First-principles data

| Crystal | Symmetry | Functional | Result |
|---|---|---|---|
| C6H10BaNiO11 | Cc, monoclinic | r2SCAN+U+rVV10 | average Ba Bader charge 1.70 e; average Ni Bader charge 1.40 e; average H Bader charge 0.41 e; average C Bader charge 1.14 e; average O Bader charge -1.28 e |
| PdTa2Se7 | C2/m, monoclinic | r2SCAN+rVV10 | Drude plasma frequency 0.79 eV; Fermi-surface rms average of v_F 2.22 ×10⁵ m/s; figure of merit ρ_0λ 192 ×10⁻¹⁶ Ω m²; lowest free-carrier plasma energy 0.44 eV; maximum plasma frequency 1.04 eV; ρ × λ (best axis) 114 ×10⁻¹⁶ Ω m² |